Computed values

crystal, case, functional, remark, +1/0 CTL referenced to the 4H-SiC VBM [eV], 0/-1 CTL referenced to the 4H-SiC VBM [eV]
polar-face SiO₂/4H-SiC structure with one Si atom near the interface replaced by La, "interface 2: SiO₂ on C-face 4H-SiC(000-1), depth in SiC: 0.9 Å, nearest neighbors of site: 4 C", TASK, one site in one model; includes a wider rearrangement of the stack, 0.65, 1.62